Computed values

compound, symmetry, method, stiffness matrix element C44 [GPa], isotropic Poisson ratio (VRH)
MgPdCuGa, #216, HSE, 66.45, 0.346